Simulation summary

Formula, Symmetry, Theory, Result
intermetallic TiRhIrPt, Pmmm, r2SCAN meta-GGA, imaginary part of the dielectric constant due to interband transitions at 0.5 eV 13; imaginary part of the dielectric constant due to interband transitions at 0.75 eV 21; imaginary part of the dielectric constant due to interband transitions at 1 eV 37; imaginary part of the dielectric constant due to interband transitions at 1.25 eV 34; imaginary part of the dielectric constant due to interband transitions at 1.5 eV 31; imaginary part of the dielectric constant due to interband transitions at 2 eV 49
intermetallic La2YGa2, P4/mbm, r2SCAN meta-GGA, imaginary part of the dielectric constant due to interband transitions at 3 eV 8.7; imaginary part of the dielectric constant due to interband transitions at 5 eV 11
BaCaRh2Ge2 (barium calcium rhodium germanide), P4mm, r2SCAN+rVV10, imaginary part of the dielectric constant due to interband transitions at 0.5 eV 34; imaginary part of the dielectric constant due to interband transitions at 0.75 eV 30; imaginary part of the dielectric constant due to interband transitions at 1 eV 20; imaginary part of the dielectric constant due to interband transitions at 1.25 eV 15; imaginary part of the dielectric constant due to interband transitions at 1.5 eV 13; imaginary part of the dielectric constant due to interband transitions at 2 eV 16
Pd3AuTe6, R3, r2SCAN+rVV10, imaginary part of the dielectric constant due to interband transitions at 0.5 eV 101; imaginary part of the dielectric constant due to interband transitions at 0.75 eV 64; imaginary part of the dielectric constant due to interband transitions at 1 eV 38; imaginary part of the dielectric constant due to interband transitions at 1.25 eV 28; imaginary part of the dielectric constant due to interband transitions at 1.5 eV 23; imaginary part of the dielectric constant due to interband transitions at 2 eV 21
HfZrGeC, P-6m2, r2SCAN meta-GGA, imaginary part of the dielectric constant due to interband transitions at 0.5 eV 41; imaginary part of the dielectric constant due to interband transitions at 0.75 eV 23; imaginary part of the dielectric constant due to interband transitions at 1 eV 19; imaginary part of the dielectric constant due to interband transitions at 1.25 eV 18; imaginary part of the dielectric constant due to interband transitions at 1.5 eV 18; imaginary part of the dielectric constant due to interband transitions at 2 eV 20
ScTaAl2, Pmmm, r2SCAN meta-GGA, imaginary part of the dielectric constant due to interband transitions at 0.5 eV 48; imaginary part of the dielectric constant due to interband transitions at 0.75 eV 38; imaginary part of the dielectric constant due to interband transitions at 1 eV 32; imaginary part of the dielectric constant due to interband transitions at 1.25 eV 28; imaginary part of the dielectric constant due to interband transitions at 1.5 eV 22; imaginary part of the dielectric constant due to interband transitions at 2 eV 17
intermetallic NbW2Mo, Immm, r2SCAN meta-GGA, imaginary part of the dielectric constant due to interband transitions at 0.5 eV 33; imaginary part of the dielectric constant due to interband transitions at 0.75 eV 27; imaginary part of the dielectric constant due to interband transitions at 1 eV 33; imaginary part of the dielectric constant due to interband transitions at 1.25 eV 34; imaginary part of the dielectric constant due to interband transitions at 1.5 eV 32; imaginary part of the dielectric constant due to interband transitions at 2 eV 24
intermetallic Pt3Ag, Cmmm, r2SCAN meta-GGA, imaginary part of the dielectric constant due to interband transitions at 3 eV 10; imaginary part of the dielectric constant due to interband transitions at 5 eV 4.7
intermetallic HoAl, Pbcm, r2SCAN meta-GGA, imaginary part of the dielectric constant due to interband transitions at 0.5 eV 67; imaginary part of the dielectric constant due to interband transitions at 0.75 eV 48; imaginary part of the dielectric constant due to interband transitions at 1 eV 42; imaginary part of the dielectric constant due to interband transitions at 1.25 eV 31; imaginary part of the dielectric constant due to interband transitions at 1.5 eV 30; imaginary part of the dielectric constant due to interband transitions at 2 eV 19
intermetallic TiMo5, C2/m, r2SCAN meta-GGA, imaginary part of the dielectric constant due to interband transitions at 3 eV 21; imaginary part of the dielectric constant due to interband transitions at 5 eV 18
Mg2Ru12P7, P-6, r2SCAN meta-GGA, imaginary part of the dielectric constant due to interband transitions at 3 eV 18; imaginary part of the dielectric constant due to interband transitions at 5 eV 11
YAu4Sb, F-43m, r2SCAN meta-GGA, imaginary part of the dielectric constant due to interband transitions at 3 eV 17; imaginary part of the dielectric constant due to interband transitions at 5 eV 5.6
intermetallic NbPtGa, P-6m2, r2SCAN meta-GGA, imaginary part of the dielectric constant due to interband transitions at 3 eV 16; imaginary part of the dielectric constant due to interband transitions at 5 eV 17
intermetallic NiAuIn2, Imm2, r2SCAN meta-GGA, imaginary part of the dielectric constant due to interband transitions at 3 eV 14; imaginary part of the dielectric constant due to interband transitions at 5 eV 5.6
Sc2ZnGe2 (scandium zinc germanide), P4/mbm, r2SCAN meta-GGA, imaginary part of the dielectric constant due to interband transitions at 3 eV 18; imaginary part of the dielectric constant due to interband transitions at 5 eV 9.9
intermetallic ThPdAl, P-62m, r2SCAN meta-GGA, imaginary part of the dielectric constant due to interband transitions at 0.5 eV 48; imaginary part of the dielectric constant due to interband transitions at 0.75 eV 41; imaginary part of the dielectric constant due to interband transitions at 1 eV 44; imaginary part of the dielectric constant due to interband transitions at 1.25 eV 36; imaginary part of the dielectric constant due to interband transitions at 1.5 eV 39; imaginary part of the dielectric constant due to interband transitions at 2 eV 25